First-principles data

formula & symmetry & case & method & remark & result \\
\hline
a-InGaZnO (In:Ga:Zn = 2:1:2) & - & O atom (neighbours Ga at 1.84 Å (which has 4 O), Zn at 2.01 Å (4 O), Zn at 2.07 Å (4 O), In at 2.21 Å (6 O)), quenched, defect-free, sample ID 6 & HSE06 ΔSCF on r2SCAN geometries & not checked against measurements; a learned potential made the glass & O 1s XPS binding energy shift vs. the mean over O atoms in the defect-free film 0.55 eV \\
GaF$_3$(01$\bar{1}$2) with a single GaF$_3$ unit added & - & reaction Ga* + 3 F* + 2 HNMe2(g) → GaF(NMe2)2(g) + 2 HF(g) at the added Ga atom (originally bonded to 6 F), 2.01 nm² surface cell & r2SCAN+rVV10 & this method missed its lab check on which materials etch & energy change of the overall reaction per etched atom 3.77 eV \\
ZnO(10$\bar{1}$0) (wurtzite), hydroxylated, with 3.0 terminal OH/nm², 3.0 bridging OH/nm² and 3.0 H$_2$O/nm² & - & Hf atom (in C8H25HfN4; bonded to 4 N, and to O of the surface) of reacted Hf(NMe2)4 (turned into C8H25HfN4 (with H from the slab, on O)), surface coverage 0.75 nm⁻² & r2SCAN ΔSCF on r2SCAN+rVV10 geometries & not checked against measurements; other products may be lower; less sure for a transition metal in a compound & Hf 4f7/2 core-level binding energy shift relative to hafnium bonded to 4 nitrogen atoms in gas-phase tetrakis(dimethylamido)hafnium -0.07 eV; initial-state contribution to the Hf 4f7/2 core-level shift relative to Hf bonded to 4 N in gaseous Hf(NMe2)4 0.71 eV; ΔE$_{FS}$, final-state Hf 4f7/2 shift relative to Hf with 4 N neighbors in free Hf[N(CH3)2]4 -0.78 eV \\
a-InGaZnO (In:Ga:Zn = 2:3:1) & - & In atom (bonded to 5 O; 3.57 Å from the defect) at an O vacancy holding two H (charge +2; as one H on metal and a hydroxyl; the missing O was bonded to 2 In and 2 Ga; nearest metals Ga at 1.9 Å, Ga at 2.4 Å, In at 2.5 Å, In at 3.0 Å and In at 3.4 Å) & r2SCAN & such values missed their lab check, which had only other elements; a learned potential made the glass & quadrupole coupling constant C_Q of ¹¹⁵In -201 MHz; EFG asymmetry parameter η 0.73 \\
cubic RuAl intermetallic & Pm$\bar{3}$m, cubic & vacancy-mediated gallium diffusion, occupying the Ru lattice site, associated with a missing Ru atom & r2SCAN & not checked against measurements & impurity–vacancy binding energy (positive if attractive) 0.30 eV \\
CH$_3$CH(CH$_3$)OH* → CH$_3$CH(CH$_2$)OH* + H* on Mo(110) precovered with 8.0 Cl/nm² & - & surface cell area 1.12 nm² & rev-vdW-DF2 & this method missed its lab check on clean surfaces' barriers; the layer rearranges into a higher form than its reference, and a lower one may exist; the barrier may be too high, as the path starts above the reactants' lowest state & intrinsic activation energy of the surface step, from the adsorbed reactant 1.59 eV \\
Ru substituting for Al at the coincidence interface of NiAl(110) with Si-terminated 3C-SiC(111) & - & substituting on the most open Al site, one solute atom per 1.16 nm², matched at 10:14 surface cells, rotated by 10.9°, SiC strained by 1.4% and -0.6% & r2SCAN & not checked against measurements; an idealized interface, with no sites tried inside the SiC & segregation energy relative to a substitutional site in bulk NiAl (negative = favorable segregation) -0.49 eV \\
phosphorus-doped oxide (PSG) with 1 P per 8 Si (Si$_{32}$P$_4$O$_{74}$ cell) & - & reaction P-O + HBr → P-Br + H-O of one molecule with one P-O bond, for cleavage of one typical 1.54 Å bond between the P under attack (bound to 4 O) and the departing O (bound to 1 P and 1 Si, bond angle 157°) & r2SCAN+rVV10 & this method missed its lab check on reaction energies; the glass is a bond-switching model & ΔE$_{rxn}$ (vs. free molecule + empty glass, negative = favourable) 1.08 eV \\
amorphous indium-gallium oxide (1:2 In:Ga) & - & O atom (bonded to 1 In and 3 Ga; 2.88 Å from the defect) at an O vacancy (charge 0; the missing O was bonded to 2 In and 1 Ga; nearest metals In at 1.6 Å, Ga at 1.8 Å, In at 2.7 Å, Ga at 3.0 Å and Ga at 3.3 Å) & r2SCAN & such values missed their lab check; a learned potential made the glass & oxygen-17 quadrupolar coupling C_Q 2.31 MHz; EFG asymmetry parameter η 0.66 \\
bare AlN(10$\bar{1}$0) surface & - & ordered monolayer of the phosphonic acid C6H6F9O3P (R-PO(OH)2 → RPO3H* + H*, R = 1H,1H,2H,2H-perfluorohexyl, H* on a surface anion), packing density 2.16 molecules/nm², 1 per supercell & BEEF-vdW on rev-vdW-DF2 geometries & this kind of calculation missed its lab check; such changes were mostly too negative; protons moved, so the layer isn't quite the equation's product & work function change upon coating (vacuum level shift, no band bending) 1.41 eV \\
reaction Rh(C2H4)2(acac)* → Rh(C2H4)(acac)* + C2H4* on Rh(111) precovered with 11.4 Al per nm² & - & 1.57 nm² cell, acac: acetylacetonate & harmonic transition-state theory on optB88-vdW//rev-vdW-DF2 & the same calculation in rev-vdW-DF2 missed its lab check on clean surfaces' barriers; the layer has a lower arrangement that the search missed; the barrier may be far too high, as the path may not begin at the reactant's lowest pose; the surface itself rearranges; the search may have missed a lower arrangement of the layer; may be too fast, as any rise to the separated fragments isn't counted & log10 of the reactive sticking coefficient at 300 °C 0.0 \\
cubic BN & F$\bar{4}$3m, cubic & complex formed by a magnesium dopant on a boron site and a carbon dopant on a boron site (MgB–CB), +1 charge state, S = 1/2, symmetry close to Cs & DD-PBE0 on HSE06 geometries & - & N↑ − N↓ summed over all B atoms -0.01 electrons; N↑ − N↓ summed over all C atoms 0.00 electrons; N↑ − N↓ summed over all Mg atoms 0.03 electrons; N↑ − N↓ summed over all N atoms 0.98 electrons \\
α-cristobalite SiO2(101) with 4.9 NH2 per nm² & - & band of the Si-N stretch of NH2 bonded to Si (mixed with the motion of the slab's own bonds; 4 modes per cell) at the reacting site after the step N-H* + HfCl4 → N-HfCl3* + HCl, 1.6 nm² cell & HSE06-D3(BJ) & one of several forms of this termination; the product may have lower forms & average length of the bonds undergoing the stretching vibration 1.704 Å \\
SiH$_2$Cl$_2$* → SiHCl$_2$* + H* over Ni-terminated δ-Ni$_2$Si(100) (axes b < a < c) in the presence of 5.7 Cl per nm² & - & surface cell area 1.05 nm² & rev-vdW-DF2 & - & Si-H bond length in the transition state (breaking bond) 2.39 Å; ν‡ (magnitude of the imaginary frequency, fixed slab) 351 cm-1; net Bader charge of the adsorbate at the transition state 0.01 e; zero-point energy correction to the forward activation energy -0.06 eV \\
gaseous BH(OEt) & - & name: ethoxohydridoboron & binary-encounter-Bethe (BEB) theory on G0W0 levels//ωB97X-D3(BJ) & this method missed its lab check & peak value of the total electron ionisation cross-section Q$_{ion}$ 9.67 Å² \\
one He atom on free-standing pristine monolayer 1H-MoTe2 & - & - & r2SCAN+rVV10 & - & zero-point vibrational energy (ZPVE) correction at the penetration transition state, referenced to the free gas 0.075 eV \\